Computed values

Q: What does SCAN give for tetragonal La8Sn5Pb (I-4) (remark: doubtful: it includes the strain energy of another functional's geometry)?
A: The alloy formation enthalpy from the I-43d parent compounds La4Pb3 and La4Sn3 is 0.054 meV/atom.